[r2SCAN meta-GGA] PdSn in P21/m: density of states within about 0.4 eV of the Fermi level = 0.351 states/eV per atom